DFT results

| formula | space group | case | functional | remark | result |
|---|---|---|---|---|---|
| C | Fd-3m | Be on C's site, charge -2, no free-carrier scattering, 1e20 defects/cm³ | r2SCAN + T-matrix and Boltzmann transport | this method missed its lab check on dopants that give free carriers | mean phonon-defect scattering rate (4 THz) 0.056 ns⁻¹; mean phonon-defect scattering rate (6 THz) 0.29 ns⁻¹; mean phonon-defect scattering rate (8 THz) 0.96 ns⁻¹; mean phonon-defect scattering rate (12 THz) 6.3 ns⁻¹; mean phonon-defect scattering rate (16 THz) 42 ns⁻¹; mean phonon-defect scattering rate (24 THz) 57 ns⁻¹ |
| 4H-carborundum | - | Zr atom occupying a C lattice site, 4H polytype, quasi-cubic (k) C site, charge +2, Zr relaxed off the site, no free-carrier scattering, 1e20 defects/cm³ | r2SCAN + T-matrix and Boltzmann transport | this method missed its lab check on dopants that give free carriers; the defect's scattering is probably a little low | mean phonon-defect scattering rate (2 THz) 3.0 ns⁻¹; mean phonon-defect scattering rate (3 THz) 160 ns⁻¹; mean phonon-defect scattering rate (4 THz) 55 ns⁻¹; mean phonon-defect scattering rate (6 THz) 200 ns⁻¹; mean phonon-defect scattering rate (8 THz) 220 ns⁻¹; mean phonon-defect scattering rate (12 THz) 240 ns⁻¹ |